Calculated properties

| Formula | Space group | System | Theory | Result |
|---|---|---|---|---|
| SnGeSeTe | R3m | (11-20) surface, 6.4 Å film | GGA-PBE | mean distance to the nearest neighbour 2.664 Å; distance between the film's outermost nuclei 4.257 Å; shortest distance between two atoms 2.562 Å |
| rhombohedral CoPtSi₄ (cobalt platinum silicide) | R-3m, No. 166 | (11-20)-oriented surface, 5.8 Å film | GGA-PBEsol | mean distance to the nearest neighbour 2.293 Å; distance between the film's outermost nuclei 3.950 Å; shortest distance between two atoms 2.249 Å |
| WSeTe | P-3m1 | sheet, 4 layers | r2SCAN+D3(BJ) | mean distance to the nearest neighbour 2.601 Å; height between the outermost atoms 23.76 Å; mean spacing of the layers 6.737 Å |
| monoclinic YAl₄N₅ (yttrium aluminum nitride) | C2/m, No. 12 | (100)-oriented surface, 4.3 Å film | GGA-PBEsol | mean distance to the nearest neighbour 1.861 Å; distance between the film's outermost nuclei 3.130 Å; shortest distance between two atoms 1.805 Å |